compound & space group & system & theory & remark & core-level O 1s binding-energy shift (relative to the same site in the perfect crystal) [eV] & core-level O 1s binding-energy shift (relative to the mean over O's sites in the perfect crystal) [eV] \\
\hline
monoclinic hafnium dioxide & P2$_1$/c & F in an interstitial position complexed with F in an interstitial position, charge -2, atom: O with 3 Hf at 2.06 to 2.12 Å, 1 F at 2.25 Å and 2 O at 2.46 to 2.67 Å, 2.3 Å from the defect & HSE06 ΔSCF on r2SCAN geometries & such values missed their lab check & -0.71 & -0.97 \\